Simulation summary

## La6Rh20P13 [P-3]
r²SCAN results
mean Bader effective charge QB of La: 1.57 e
mean Bader effective charge QB of Rh: -0.25 e
mean Bader effective charge QB of P: -0.34 e